Calculated properties

trigonal Cl1 O6 Pt1 Rb1 (space group P312) by PBEsol (remark: without LO-TO splitting) → highest-frequency Γ mode without LO–TO splitting 727 1/cm
cubic titanium ruthenium carbide (TiRu3C) (space group Pm-3m), at the lattice parameters of ZrRu3C by HSE06 (remark: without LO-TO splitting) → highest-frequency Γ mode without LO–TO splitting 510 1/cm
tetragonal Cl3 Li7 O2 (space group I4/mmm), at the lattice parameters of Li7O2Br3 by PBEsol (remark: without LO-TO splitting) → highest-frequency Γ mode without LO–TO splitting 563 1/cm
trigonal Br1 Cs1 O6 Ti1 (space group P312), at the lattice parameters of CsTiO6I by r²SCAN+D3(BJ) (remark: without LO-TO splitting) → highest-frequency Γ mode without LO–TO splitting 662 1/cm
orthorhombic intermetallic Ir2AuZn3 (space group Cmmm) by SOGGA (remark: without LO-TO splitting) → highest-frequency Γ mode without LO–TO splitting 231 1/cm
C15 TaV2, uniaxially strained by -3% along [110] by HSE06 (remark: without LO-TO splitting) → highest-frequency Γ mode without LO–TO splitting 335 1/cm
double perovskite NaLa2TaO6, uniaxially strained by +3% along [100] by r²SCAN (remark: without LO-TO splitting) → highest-frequency Γ mode without LO–TO splitting 733 1/cm
In3Ga2P3As2 (space group Imm2), +2% biaxial strain in the (001) plane by PBEsol (remark: without LO-TO splitting) → highest-frequency Γ mode without LO–TO splitting 326 1/cm
monoclinic ordered Ga0.8In0.2 (space group C2/m) by r²SCAN (remark: without LO-TO splitting) → highest-frequency Γ mode without LO–TO splitting 224 1/cm
L12 Pt3Pb (space group Pm-3m) by PBEsol (remark: without LO-TO splitting) → highest-frequency Γ mode without LO–TO splitting 157 1/cm
monoclinic O4 Te1 Zn1 (space group P2/c) by HSE06 (remark: without LO-TO splitting) → highest-frequency Γ mode without LO–TO splitting 813 1/cm
tetragonal intermetallic Ca2YGa3 (space group P4/mmm) by PET-MAD-S 1.6 (machine-learned potential) (remark: without LO-TO splitting) → highest-frequency Γ mode without LO–TO splitting 193 1/cm
tetragonal intermetallic BaCaLa2Rh (space group P4/mmm) by PET-OMAD-S (machine-learned potential) (remark: without LO-TO splitting) → highest-frequency Γ mode without LO–TO splitting 169 1/cm
orthorhombic Al1 B2 Ga1 P4 (space group Amm2), (001) biaxial strain, ε = -1% by r²SCAN (remark: without LO-TO splitting) → highest-frequency Γ mode without LO–TO splitting 686 1/cm
trigonal cadmium mercury zinc sulfide (Cd3Hg2Zn3S8) (space group P3m1), (0001) biaxial strain, ε = -3% by Stillinger-Weber (force field) (remark: without LO-TO splitting) → highest-frequency Γ mode without LO–TO splitting 461 1/cm
tetragonal ordered PbSe0.5Te0.5 (space group P4/nmm) by HSE06 (remark: without LO-TO splitting) → highest-frequency Γ mode without LO–TO splitting 123 1/cm